## Na₂Al₂SnS₆ [C2/m, No. 12]
r2SCAN results
electric field gradient Vzz at Na: -0.42 ×10²¹ V/m²
Na quadrupolar asymmetry parameter ηQ: 0.35
magnitude of e²qQ/h at the Na site: 1.06 MHz
highest nuclear quadrupole resonance frequency of sodium: 0.539 MHz
electric field gradient Vzz at Al: 0.23 ×10²¹ V/m²
Al quadrupolar asymmetry parameter ηQ: 0.17

## C18H16Cl2 [P-1]
r2SCAN+rVV10 results
average Bader charge of C: -0.02 e
average Bader charge of H: 0.05 e
average Bader charge of Cl: -0.26 e

## C₁₂H₁₂CoN₂O₆V₂ [P1̄, No. 2]
r2SCAN+rVV10 results
C24: 17.9 GPa
C25: -5.1 GPa
C26: -1.3 GPa
C34: 27.7 GPa
C35: -11.0 GPa
C36: -4.4 GPa

## Gd₂GeCl₂ [P3̄m1, No. 164]
r2SCAN+rVV10 results
formation energy per atom: -1.91 eV atom⁻¹

## KAgSiAs₂ [Cmme, No. 67]
r2SCAN+rVV10 results
electric field gradient Vzz at K: 0.054 ×10²¹ V/m²
K quadrupolar asymmetry parameter ηQ: 0.12
magnitude of e²qQ/h at the K site: 0.079 MHz
highest nuclear quadrupole resonance frequency of potassium: 0.040 MHz
electric field gradient Vzz at Ag: -21.1 ×10²¹ V/m²
Ag quadrupolar asymmetry parameter ηQ: 0.34

## NdY₃S₆ [P2₁/m, No. 11]
r2SCAN results
5d orbital population per Nd atom (occupied states): 1.8
4d orbital population per Y atom (occupied states): 1.7
3p orbital population per S atom (occupied states): 4.8
occupied S 3p band center relative to the valence band maximum: -2.14 eV

## Ca2Ga5Sn [Cmcm]
r2SCAN results
4s orbital population per Ga atom (occupied states): 1.1
occupied Ga 4s band center relative to the Fermi level: -6.77 eV
4p orbital population per Ga atom (occupied states): 2.3
occupied Ga 4p band center relative to the Fermi level: -3.60 eV
5s orbital population per Sn atom (occupied states): 1.3
occupied Sn 5s band center relative to the Fermi level: -7.88 eV

## La₂FeGaO₆ [P2₁/c, No. 14]
r2SCAN+U results
effective mass of holes along c*: 0.81 m₀
effective hole mass parallel to b: 1.6 m₀
mh* (∥ a): 1.6 m₀